formula & space group & case & theory & remark & result \\
\hline
hexagonal sodium lithium telluride NaLiTe & No. 189 & point defect Bi_Te (next to 6 Li and 3 Na), doped with 11.1% bismuth & HSE06 & doubtful: the run may have ended in a false, metastable or unconverged electronic or spin state & calculated widest gap near the Fermi level 2.371 eV; net spin moment of the cell 0.250 μB; largest spin moment on one atom 0.089 μB \\
monoclinic hafnium platinum sulfide Hf₃PtS₈ & No. 10 & - & HSE06+D3(BJ) & - & calculated smallest direct gap 1.999 eV; hole mass (harmonic mean over directions) 0.557 m_e \\
orthorhombic intermetallic Sr₂Au₄Zn₃Ga & No. 21 & - & r2SCAN & - & density of states within about 0.4 eV of the Fermi level 0.396 states/eV per atom \\
monoclinic Ga₂InP₂Sb & No. 8 & neutral point defect v_Ga (next to 2 P and 2 Sb), calculated in a cell of 36 atoms & r2SCAN+D3(BJ)-ATM & - & calculated widest gap near the Fermi level 0.443 eV; calculated gap between filled and empty levels 0.000 eV \\
orthorhombic magnesium nickel oxide MgNiO₃ & No. 62 & - & HSE06 & - & calculated smallest direct gap 1.206 eV \\
hexagonal tantalum zinc carbide Ta₃ZnC₂ & No. 194 & point defect Ti_Ta (6-fold site), 1-in-24 replacement & r2SCAN & - & substitution energy -0.90 eV \\
monoclinic intermetallic Y₈IrZn₂ & No. 12 & - & r2SCAN & - & energy of formation -0.34 eV/atom \\
tetragonal B₂PAs(110) slab & No. 122 & 6.6 Å thick layer & r2SCAN & - & calculated band gap 0.82 eV \\
Cu3Au-type Pt₃Cr & - & point defect Co_Pt, 1-in-24 replacement & HSEsol & - & largest spin moment on one atom 3.428 μB \\
triclinic CdPb₂S₂Se & No. 1 & - & GAM & - & mean electron mass 0.28 m_e \\
Ta4CS5 & C2/m & (100) surface, 7.3 Å film & r2SCAN & - & mean distance to the nearest neighbour 2.303 Å; distance between the film's outermost nuclei 5.037 Å; shortest distance between two atoms 2.041 Å \\
Bi₂Sb₂S₃Te₃ & - & neutral point defect v_Te (6-fold site) in a sheet, supercell size: 20 atoms, reference: pure elements & optB86b-vdW & doubtful: it includes the strain energy of another functional's geometry & defect formation energy 1.27 eV \\